| Crystal | Space group | Case | Theory | Remark | Result |
|---|---|---|---|---|---|
| adsorbate-free monoclinic ZrO2(-111) surface | - | ordered monolayer of the phosphonic acid C12H11O3P (R-PO(OH)2 → RPO3H* + H*, R = biphenyl-4-yl, H* on a surface anion), 2.25 molecules per nm², 1 per cell | r2SCAN+rVV10 on rev-vdW-DF2 geometries | this kind of calculation missed its lab check; such changes were mostly too negative; protons moved, so the layer isn't quite the equation's product | change in work function on coating (the step in the vacuum level, with no band bending) -1.23 eV |
| otherwise bare InN(10-10) | - | reaction CH3* + H* → CH4(g) (recombinative desorption) at two top atoms that face each other across a trough (In-CH3 and N-H), 1.61 nm² cell | transition-state theory on RPBE//r2SCAN+rVV10 | r2SCAN+rVV10 missed its lab check on barriers | log10 of the rate constant of crossing the barrier in s⁻¹ (400 °C) 1.5; log10 of the rate constant of crossing the barrier in s⁻¹ (550 °C) 3.6; log10 of the rate constant of crossing the barrier in s⁻¹ (700 °C) 5.1 |
| diamond cubic Si | - | Au_Si-Se_Si associate, charge 0, spin 1/2, about Cs symmetry, nucleus: Se with 3 Si at 2.42 Å and 1 Au at 2.76 Å, part of the defect, 2.76 Å from the atom with the most spin | PBEsol on HSE06 geometries | not a gapped ground state in this method; sensitive to the k-mesh | net spin on the atom (in its Voronoi cell) 0.014 electrons |
| Si–N bond cleavage in SiF3-NHSi(CH3)3 (a cluster model of SiCN) by H3PO4 in aqueous solution | - | 3 further explicit waters, etchant at 1 mol/L, associative path | ωB97M-V/SMD//B3LYP-D4 | this method missed its lab check; rough, as its top isn't a saddle; ωB97M-V's Si-N barriers are far below those from measured etch rates | gas-phase electronic part of the Gibbs energy barrier at 25 °C 86.6 kJ/mol; continuum solvation part of the Gibbs energy barrier at 25 °C -9.3 kJ/mol; zero-point part of the Gibbs energy barrier at 25 °C -9.7 kJ/mol; thermal enthalpy part of the Gibbs energy barrier at 25 °C 2.1 kJ/mol; entropic (-TΔS) part of the Gibbs energy barrier at 25 °C -6.2 kJ/mol |
| AlN(10-10) with one OH on each top Al and one H on each top N | - | recoil ejection of Al(OH) from the surface, kick along the outward normal to the group Al(OH) as a whole, which has 3 Al-N bonds to the surface and whose Al lies 2.16 Å below the highest atom, 0.93 nm² cell at 0 K | r2SCAN molecular dynamics | not checked against measurements; the threshold for a recoil of one of its atoms alone could be quite different | threshold recoil energy 15.2 eV; ratio of the threshold recoil energy to the frozen-atom removal energy 1.55 |
| pristine bixbyite In2O3(111) surface | - | reaction InCl3(CO)2* + 3 H* (on O) → In vacancy holding 3 H + InCl3(CO)2(g) at a top In atom (originally bonded to 5 O), 1.78 nm² cell | r2SCAN+rVV10 | not checked against measurements; a state may be metastable | desorption energy of the etch product 2.94 eV |
| α-cristobalite SiO2(101) with 4.9 single silanols per nm² | - | band of the O-H stretch of weakly hydrogen-bonded OH bonded to Si (the lower in wavenumber of 2 such; 2 modes per cell) at the reacting site before the step O-H* + SiMe3(NEt2) → O-SiMe2(NEt2)* + CH4, 1.6 nm² cell | rev-vdW-DF2 | - | mean length of the stretching bonds 0.981 Å |
| migration of the complex of substitutional Cl and a vacancy on Ir sites along the Σ3 (112) symmetric tilt grain boundary about [1-10] in CsCl-structured IrAl | - | - | DFT-r2SCAN | not checked against measurements | segregation energy from the same defect in bulk IrAl (negative if bound) -1.58 eV |
| C at the Si site near the interface of nitrided SiO2 over 4H-SiC(11-20) | - | 6.8 Å into the 4H-SiC from interface 1, at a site bonded to 4 C | HISS | one site in one model; shallow levels aren't counted | stable charge across the gap of 4H-SiC 0.00 e |
| CH3OH* → CH2OH* + H* on Mo(110) already carrying 6.2 × 10¹⁴ I adatoms/cm² | - | 1.12 nm² cell | RPBE//rev-vdW-DF2 | - | reverse activation barrier from the separately adsorbed products 0.94 eV; energy of the transition state relative to the gas-phase reactant 1.72 eV; energy of the transition state less that on the clean surface, both relative to the gas 1.09 eV |
| anatase TiO2 | - | Cr_Ti, net spin 1 μB at charge +1 and 2 μB at charge 0 | DD-r2SCAN | the host also self-traps holes; such values missed their lab check | vertical emission energy if radiative (hole capture at charge 0) 0.28 eV; vertical photoionization energy (hole release from charge +1) 2.55 eV |
| amorphous HfO2 on monolayer WSe2 | - | O atom (bonded to 3 Hf at 1.96 to 2.24 Å; 1.9 Å from the defect's centre; 3.8 Å into the amorphous HfO2 from the interface) at an O vacancy (charge +2; 4.2 Å into the amorphous HfO2 from the interface) in a stack | HSE06 on HSE06+D3(BJ) geometries | one small model of the interface; atoms move off their sites | intrinsic-atomic-orbital (IAO) charge of O (ground state) -0.72 e |
| amorphous multicomponent oxide with In, Ga and Zn cations in a mole ratio of 2:1:2 | - | O atom (bonded to 2 In and 2 Zn at 1.92 to 2.21 Å), defect-free, quenched sample 7 | DFT-r2SCAN | such values missed their lab check; a learned potential made the glass | quadrupole coupling C_Q of ¹⁷O -3.04 MHz; field-gradient asymmetry η 0.62 |
| Al-Sc compound Al2Sc | Fd-3m, #227 | N_i-V_Sc associate | RPBE + defect scattering theory | not checked against measurements; only metastable, as the same atoms are lower as a pair | residual resistivity in the dilute limit 45.4 μΩ cm per at.% |
| substitutional Al on an Hf site near the amorphous HfO2/amorphous Al2O3 interface | - | 2.2 Å into the amorphous HfO2 from interface 2, at a site bonded to 6 O | DFT-HSE06 | one site in one model; shallow levels aren't counted | stable charge with the Fermi level at the VBM of amorphous HfO2 1 e; stable charge with the Fermi level at the CBM of amorphous HfO2 -1 e |
| (110) surface of zinc-blende ZnS with a H2S coverage of one per top Zn, one third of it dissociated into SH and H | - | etch step *Zn + *SH + HCl(g) + H2O(g) → *Zn-Cl + H2O(g) + H2S(g) (HCl turning SH into H2S, with H2O as the proton's relay), 1.22 nm² cell | transition-state theory on ωB97M-V//r2SCAN+rVV10 | not checked against measurements; the reference surface relaxed to a lower form | log10 of the rate constant of crossing the barrier in s⁻¹ (from the adsorbed state, 25 °C) 4.8; log10 of the rate constant of crossing the barrier in s⁻¹ (from the adsorbed state, 250 °C) 8.7; log10 of the rate constant of crossing the barrier in s⁻¹ (from the adsorbed state, 600 °C) 10.9 |
| diffusion of the pair of substitutional Ta and a vacancy on Si sites in bulk C11b WSi2 | - | - | DFT-PBEsol | not checked against measurements | migration barrier 1.40 eV |
| bare Ir(111) surface | - | band of the skeletal bend at C bonded to Co, Ir and O (mixed with the symmetric Co-C stretch of CH bonded to two C and Co; skeletal bend at Ir bonded to C, Co and 9 Ir; the 3rd highest in wavenumber of 3 such; one mode per cell) at the reacting site after the step CoCp(CO)2 → Co(C5H5)(CO)* + CO*, 1.0 nm² cell | rev-vdW-DF2 | not checked against measurements; the product may have lower forms | infrared intensity (per cell, field normal to the surface) 0.3 km/mol |
| aqueous [Cd(C2H3O2)2(H2O)3] | - | distorted octahedral, singlet, ligand bound by 3 carboxyl O; ligand, in any protonation state: acetate | ωB97M-V/SMD//B3LYP-D4 with no outer waters | - | lowest Wiberg bond order from Cd to the ligand's carboxyl O 0.12; highest Wiberg bond order from Cd to the ligand's carboxyl O 0.15; Wiberg bond order from Cd to water 0.09 |
| clean GaAs(110), strained by −1.5% in its plane | - | reaction Ga(CH3)3(g) → Ga(CH3)2* + CH3* (dissociative adsorption; Ga(CH3)2 goes to the As atom and CH3 to the Ga atom) at two bonded surface atoms (bare Ga and bare As), 1.31 nm² cell | HSE06-D3(BJ)//r2SCAN+rVV10 | not checked against measurements | adsorption energy before reaction (negative if bound) -1.14 eV; reaction energy (from the separated reactants to the product) -1.60 eV |
| transition state of the gas-phase reaction Ru(EtCp)(dmpd) + Si(NH2)4 → Ru(dmpd)(NH2) + Si(NH2)3(cyclo[C(CH2CH3)CHCHCHCH]) | - | singlet path, step 2 of 2; second reactant: a molecular model of an amino group; surface modeled: silicon nitride; dmpd: 2,4-dimethylpentadienyl | ωB97X-D3(BJ) | another of the model's groups binds in the highest saddle, which may lie too low | Si-C distance (bond that the reaction forms) 1.90 Å; Si-C Mayer bond order (bond that the reaction forms) 0.90 |
| wurtzite ZnO | P63mc | Ag on Zn's site next to interstitial H, charge +1, spin 1/2, about Cs symmetry, nucleus: H with 1 O at 0.97 Å and 1 Ag at 2.05 Å, part of the defect, 2.05 Å from the atom with the most spin | r2SCAN on HSE06 geometries | sensitive to the k-mesh | isotropic ¹H hyperfine coupling a 0.41 MHz; axial ¹H hyperfine coupling b (A∥ = a + 2b) 2.37 MHz; net spin on the atom (in its Voronoi cell) -0.006 electrons |
| TaN | P-6m2 | dissolved Zn, rich limits set by the pure elements or spontaneous vacancies, ignoring other compounds | DFT-r2SCAN | this method missed its lab check; may not be converged with the cell's size; this route is in doubt | equilibrium activation energy of diffusion by N vacancies, from its most stable site (Ta-rich) 8.01 eV; equilibrium activation energy of diffusion by N vacancies, from its most stable site (N-rich) 15.97 eV |
| single sheet of InS in the GaSe structure type on a polar single sheet of In2S3 in the α-In2Se3 structure type | - | 1×1 on 1×1 cells, the polar layer strained to fit, the polar layer's dipole away from GaSe-type InS, which lies on its sixfold side | optB86b-vdW | not checked against measurements | calculated band gap 0.61 eV |